First-principles data

a learned potential, harmonic, on a structure that the potential relaxed and DFT didn't predicts that Ca3As2F4 (C2221) has a lowest Γ-point optical phonon frequency from a machine-learned potential (negative if imaginary) of 53 1/cm, a MLIP highest zone-center phonon frequency without the non-analytical correction of 423 1/cm, a MLIP-predicted frequency of the softest cell-doubling mode (negative for an unstable mode) of 30 1/cm, a largest imaginary phonon frequency from a machine-learning potential (given as negative, 0 if none) of 0 1/cm, a MLIP maximum phonon frequency of 431 1/cm and a MLIP-predicted mean phonon wavenumber of 221 1/cm.
r²SCAN+rVV10 gives K<sub>3</sub>V<sub>5</sub>O<sub>14</sub> (P31m, trigonal) a max. principal κ<sub>L</sub> (300 K, BTE, r2SCAN) of 1.46 W/(m·K).